Computed values

crystal & symmetry & system & theory & E_surf [J/m2] \\
\hline
K2W2O7 & Cmce & (010) surface & r2SCAN meta-GGA & 0.32 \\